Simulation summary

According to optB88-vdW//rev-vdW-DF2, the bond-breaking step HCHO* → HCO* + H* on fluorine-precovered iridium (111), 13.6 F nm⁻² (slab cell with a surface area of 1.03 nm²) (remark: the same calculation in rev-vdW-DF2 missed its lab check on clean surfaces' barriers; any barrier to entering the layer is left out) has a transition-state energy referenced to the vapor-phase reactant of -1.08 eV. According to RPBE//rev-vdW-DF2, *SiI$_{3}$OCH$_{3}$ → *SiI$_{2}$OCH$_{3}$ + *I on TaSi$_{2}$(10$\bar{1}$2) (Si-terminated) has a transition-state energy referenced to the vapor-phase reactant of 0.74 eV. According to r2SCAN+rVV10//rev-vdW-DF2, the reaction N2H4* → 2 NH2* on Rh(111) precovered with 7.9 NH per nm² (1.01 nm² cell) (remark: the same calculation in rev-vdW-DF2 missed its lab check on clean surfaces' barriers; the barrier may be too high, as the path starts above the reactants' lowest state; the layer rearranges into a higher form than its reference, and a lower one may exist; any barrier to entering the layer is left out; the slab's lower magnetic state isn't used) has a transition-state energy referenced to the vapor-phase reactant of 0.08 eV. According to r2SCAN+rVV10//rev-vdW-DF2, the reaction N2H4* → 2 NH2* on Ru(0001) precovered with 9.8 NH per nm² (1.02 nm² cell) (remark: the same calculation in rev-vdW-DF2 missed its lab check on clean surfaces' barriers; the barrier may be too high, as the path starts above the reactants' lowest state; the layer rearranges into a higher form than its reference, and a lower one may exist; any barrier to entering the layer is left out) has a transition-state energy referenced to the vapor-phase reactant of -0.36 eV. At the RPBE//rev-vdW-DF2 level, the reaction CH3CH2I* → CH2CH2I* + H* on Mo(110) precovered with 2.7 CH2CHCH2 per nm² (1.12 nm² cell) (remark: the barrier may be too high, as the path starts above the reactants' lowest state; any barrier to entering the layer is left out; the saddle is mainly another motion than the bond's breaking; further bonds break past the saddle) shows a transition-state energy referenced to the vapor-phase reactant of 0.43 eV. According to RPBE//rev-vdW-DF2, the reaction C6H6* → cyclo[CCHCHCHCHCH]* + H* on Si-terminated C54-TiSi2(111) precovered with 18.4 Si per nm² (slab cell with a surface area of 1.36 nm²) (remark: the surface itself rearranges; the layer rearranges into a lower form than its reference; the layer is metastable; only an estimate, as no saddle converged) has a transition-state energy referenced to the vapor-phase reactant of 0.71 eV. According to RPBE//rev-vdW-DF2, Si$_{2}$Cl$_{6}$(ads) → SiCl$_{2}$SiCl$_{3}$(ads) + Cl(ads) on TiSi(210) (Si termination, b < c < a setting) (remark: DFT didn't follow the whole path; the saddle is mainly another motion than the bond's breaking) has a transition-state energy referenced to the vapor-phase reactant of 0.82 eV. According to rev-vdW-DF2, the reaction NiCp2* → Ni(cyclo[CCHCHCHCH])(Cp)* + H* on Ni/Si-terminated NiSi(111) precovered with 1.9 (Cp) per nm² (slab cell with a surface area of 1.54 nm²) (remark: this method missed its lab check on clean surfaces' barriers; any barrier to entering the layer is left out) has a transition-state energy referenced to the vapor-phase reactant of -0.44 eV. According to RPBE//rev-vdW-DF2, SiF$_{4}$* ⟶ SiF$_{3}$* + F* at the Ni-terminated (100) facet of δ-phase Ni$_{2}$Si (lattice constants b < a < c) has a transition-state energy referenced to the vapor-phase reactant of 1.24 eV. At the RPBE//rev-vdW-DF2 level, SiCl$_{2}$I$_{2}$(ads) → SiClI$_{2}$(ads) + Cl(ads) on Si-terminated tetragonal MoSi$_{2}$(112) (remark: the path may rise further; the barrier may be far too high, as the path may not begin at the reactant's lowest pose; only an estimate, as no saddle converged) shows a transition-state energy referenced to the vapor-phase reactant of 0.50 eV. At the RPBE//rev-vdW-DF2 level, *SiI$_{4}$ → *SiI$_{3}$ + *I on NiSi$_{2}$(111) (Si-terminated) (remark: the top lies below the separated reactants or products) shows a transition-state energy referenced to the vapor-phase reactant of 0.36 eV. At the rev-vdW-DF2 level, the reaction SiH3OC(CH3)(CHC(CH3)(O))* → acac* + SiH3* on Sc/Si-terminated ScSi(010) (axes c < a < b) (acac: acetylacetonate) (remark: this method missed its lab check; the program warned about an electronic state; it probably has a faster way to split) shows a transition-state energy referenced to the vapor-phase reactant of -3.28 eV. At the RPBE//rev-vdW-DF2 level, the loss of one H atom from adsorbed SiH$_{2}$I$_{2}$ to the Cu(111) surface, leaving SiHI$_{2}$* and H* (remark: the barrier may be far too high, as the path may not begin at the reactant's lowest pose; it probably has a faster way to split; only an estimate, as no saddle converged; a reactant or product has no intact minimum) shows a transition-state energy referenced to the vapor-phase reactant of 0.00 eV. According to RPBE//rev-vdW-DF2, the reaction Co(iPr-dad)2* → Co(iPr-dad)* + iPr-dad* on Si-terminated CoSi2(111) precovered with 4.0 I per nm² (1.49 nm² cell, iPr-dad: 1,4-diisopropyl-1,4-diazabutadiene) (remark: the path may rise further; only an estimate, as no saddle converged) has a transition-state energy referenced to the vapor-phase reactant of 3.45 eV. At the r2SCAN+rVV10//rev-vdW-DF2 level, the bond-breaking step that turns adsorbed AlH$_{2}$I into adsorbed AlHI plus hydrogen adatom on Al/Ir-terminated IrAl(110) (remark: the same calculation in rev-vdW-DF2 missed its lab check) shows a transition-state energy referenced to the vapor-phase reactant of -4.16 eV. According to r2SCAN+rVV10//rev-vdW-DF2, HCN(ads) → CN(ads) + H(ads) on Si-terminated tetragonal WSi$_{2}$(112) (remark: the same calculation in rev-vdW-DF2 missed its lab check) has a transition-state energy referenced to the vapor-phase reactant of -0.38 eV.